Simulation summary

* rhombohedral YGaO₃ in R3̄, R-3 order with 43% unlike pairs: optB88-vdW (remark: doubtful: it includes the strain energy of another functional's geometry) E_rel (reference: R32 ordering, 71% unlike pairs) 30.36 meV atom⁻¹